First-principles data

| formula | space group | system | method | calculated band gap E_g [eV] | measured |
|---|---|---|---|---|---|
| Sc3BiSeTe5 | Cm | +1% biaxial strain in the (100) plane | HSE | 1.3 | - |
| orthorhombic HgO | - | +2% biaxial strain in the (001) plane, other dimensions held | HISS | 3.2 | unstrained HgO (Pnma): band gap 2.2 eV |
| PtSi | P4/nmm | - | HSE12s | 0.0 | PtSi (B31, Pnma): band gap 0 eV (a metal, no gap) |
| ordered Cs0.4Li0.6I | C2/m, no. 12 | at 2 GPa | HSE | 5.0 | - |
| ZnMg5O6 | P-4m2, no. 115 | - | HSE | 4.0 | - |
| AlB2N3 | Cm, no. 8 | -3% uniaxial strain along [100] | r²SCAN+rVV10 | 3.2 | - |
| Hf3TiSe5Te3 | P3m1 | at 8 GPa | LDA | 0.0 | - |
| AgZn | P-3m1, no. 164 | - | HSE | 0.0 | AgZn (phase not stated): band gap 0 eV (metallic, no gap) |
| brookite TiO2 | Pbca | -0.8% uniaxial strain along [001] | M05-2X | 7.4 | unstrained TiO2 (brookite, Pbca): band gap 3.0 eV |
| CdLiKSe2 | P3m1, no. 156 | on the lattice of KLiCdS2 | GGA-PBEsol | 1.3 | - |
| Pt6InGe | P4/mmm | - | HSE | 0.0 | - |
| AlZnScO4 | R3m, no. 160 | - | PBE0 | 5.8 | - |